Simulation summary

formula  case  functional  remark  result
reaction Ni(CH2CHCH2)(Cp)* → Ni(CH2CHCH)(Cp)* + H* on Al/Ni-terminated NiAl(110)  -  rev-vdW-DF2  this method puts whole depositions too far uphill  reaction energy relative to isolated adsorbed species, without coadsorbate interactions -0.91 eV
monolayer WSe2 capped with amorphous Al2O3  Al atom (bonded to 4 O at 1.69 to 1.87 Å; 2.0 Å into the amorphous Al2O3 from the interface) in a stack  HSE06 on HSE06+D3(BJ) geometries  one small model of the interface  net charge on Al from ground-state IAO population analysis 1.30 e
gaseous GeMeCl2  name: dichloro(methyl)germanium  ωB97M-V//ωB97X-D3(BJ)  -  Ge 4p AO contribution to the ionized MO (vertical ionization) 37 %; Cl 3p AO contribution to the ionized MO (vertical ionization) 26 %; Ge 4s AO contribution to the ionized MO (vertical ionization) 19 %; C 2p AO contribution to the ionized MO (vertical ionization) 10 %; residual weight of the vertically ionized orbital after projecting out the occupied free-atom shells 4 %; RMS radius of the vertically ionized orbital 1.9 Å
InGaZnO4 in the amorphous phase  Ga atom (bonded to 4 O; 3.55 Å from the defect) at interstitial H (charge +1; as a hydroxyl; nearest metals In at 2.6 Å, In at 2.7 Å, Ga at 3.0 Å, Ga at 3.0 Å and Zn at 3.4 Å)  HSE06 on r²SCAN geometries  such values missed their lab check; a learned potential made the glass  quadrupole interaction constant C_Q of the ⁷¹Ga nucleus -9.1 MHz
CH3C* → CH2C* + H* on the Si-terminated TaSi2(10-12) surface  -  harmonic transition-state theory on RPBE//rev-vdW-DF2  -  log10 k_fwd (s⁻¹) at 200 °C 3.5; log10 k_fwd (s⁻¹) at 300 °C 5.1; log10 k_fwd (s⁻¹) at 400 °C 6.3; log10 of the reverse rate coefficient in s⁻¹ per surface site at 300 °C, for unit coverages of the reacting species 7.3
pre-abstraction complex for ZnCl2 + SiH3 → ZnCl + SiH3Cl (gas phase)  doublet  ωB97M-V//ωB97X-D3(BJ)  not checked against measurements  enthalpy at 298 K with respect to the infinitely separated reactants -27.0 kJ/mol
amorphous Al2O3 surface with an OH density of 7.2 nm⁻²  reaction OH* + BuPO3H2 → O2P(OH)Bu* + H2O (BuPO3H2 = butylphosphonic acid), 1.11 nm² cell  optB88-vdW//r²SCAN+rVV10  not checked against measurements; one patch of a glass that a learned potential made; other bonds change too; the path is probably at a poor site; the slab has a lower form  ΔEr for forming the adsorbed products from the non-interacting reactants -1.58 eV; ΔE_rxn (separated reactants → separated products) -0.56 eV; product desorption energy 1.02 eV
interstitial chlorine in amorphous indium zinc oxide (In:Zn = 5:1)  charge -1, as a chloride ion, with Cl bonded to In at 2.64 Å, In at 2.92 Å  r2SCAN  a learned potential made the glass  highest harmonic LVM wavenumber of the defect in a rigid host 245 1/cm; Bader charge on that Cl atom -0.71 e
gaseous SiF2(OEt)  name: ethoxodifluorosilicon  binary-encounter-Bethe (BEB) theory on Hartree-Fock orbitals with an ωB97M-V threshold  not checked against measurements  total ionisation cross section σ_ion for 10 eV electrons 0.0688 Å²; total ionisation cross section σ_ion for 12 eV electrons 0.233 Å²; total ionisation cross section σ_ion for 15 eV electrons 0.637 Å²; total ionisation cross section σ_ion for 20 eV electrons 2.21 Å²; total ionisation cross section σ_ion for 30 eV electrons 5.59 Å²; total ionisation cross section σ_ion for 50 eV electrons 8.98 Å²
CH3N(CH2)CHCN(CH2)CH3* → CH3N(CH2)CCHN(CH2)CH2* + H* step on the Ni-terminated δ-Ni2Si(100) slab (axes b < a < c)  -  r²SCAN+rVV10//rev-vdW-DF2  not checked against measurements  reaction energy relative to isolated adsorbed species, without coadsorbate interactions 0.23 eV
bare CoSi2(111), ending in a Si-Co-Si trilayer  F atom (in CF2; bonded to C; one of 2 alike) of reacted CF3 (split into CF2 (on Co and Si) and F (on Si)), coverage 0.91 per nm²  PBEsol ΔSCF on r²SCAN+rVV10 geometries  its lab check passed, but had no case like this; other products may be lower  F 1s core-electron binding energy (CEBE) from EF on a scale anchored to one measured line 685.70 eV
w-GaN:Sc with Sc at 50% of cation sites  stress-free, one quasi-random Ga24Sc24N48 cell  r²SCAN+rVV10  this method missed its lab check  in-plane optical dielectric constant (perpendicular to c) 5.89; electronic dielectric constant along [0001] 6.13
(101)-oriented α-cristobalite SiO2 with a single-silanol surface concentration of 4.9 × 10¹⁴ cm⁻²  C atom (in C7H12HfN; bonded to H, 2 C and Hf; one of 5 alike) of the adsorbed product of the step O-Hf(C5H5)(NMe2)2* + H2 → O-HfH(C5H5)(NMe2)* + HNMe2 (earlier: HfCp(NMe2)3 binds at O-H and loses NMe2 as HNMe2), coverage 0.61 per nm²  r²SCAN on r²SCAN+rVV10 geometries  the product may have lower forms  initial-state Bader charge of C (no core hole) -0.09 e; atoms-in-molecules (AIM) charge on C with the core vacancy present and its charge counted -1.29 e; Bader electrons gained by the adsorbate upon core-hole creation (overestimates the charge transfer) 0.11; highest minus lowest initial-state C 1s core-level shift (CLS) among like atoms 0.13 eV
a single Ru adatom on W(110) with Cr in a quarter of its top layer  -  transition-state theory on PBEsol  not checked against measurements; the added element's arrangement is assumed  jump rate per path along the easiest diffusion direction at 25 °C 9.8e-08 s⁻¹; jump rate per path along the easiest diffusion direction at 100 °C 0.00073 s⁻¹; jump rate per path along the easiest diffusion direction at 250 °C 19 s⁻¹; jump rate per path along the easiest diffusion direction at 400 °C 5300 s⁻¹
bare Ru(0001)  reaction C3H7O* → C3H6 + O* + H* at a full inhibitor layer of isopropanol (bound by iPrOH → C3H7O* + ½ H2; 3.8 per nm²), 1.57 nm² cell  transition-state theory on r²SCAN+rVV10  this method missed its lab check on layers' densities and losses; the saddle may be that of another motion; with estimated vibrations  base-10 logarithm of the forward frequency factor in s⁻¹ at 250 °C 13.3; log10(kf/s⁻¹) at 250 °C 3.0
the gas-phase dissociative electron attachment e⁻ + NiCl2(PH3) → NiCl(PH3) + Cl⁻  -  B2GP-PLYP-D3(BJ)//ωB97X-D3(BJ)  not checked against measurements  minimum energy thermochemically required for the reaction at 0 K -1.28 eV